Computed values

According to transition-state theory on r2SCAN+rVV10, a single W adatom on the Cu_0.75Co_0.25 top layer of Cu(111) (remark: not checked against measurements; the adatom is metastable, as it's lower once it enters or rearranges the surface; the added element's arrangement is assumed; the prefactor is assumed, and may be tenfold off) has a rate per path of exchange with a surface atom (25 °C) of 1.5e-05 s⁻¹, a rate per path of exchange with a surface atom (100 °C) of 0.066 s⁻¹, a rate per path of exchange with a surface atom (250 °C) of 1000 s⁻¹ and a rate per path of exchange with a surface atom (400 °C) of 220000 s⁻¹.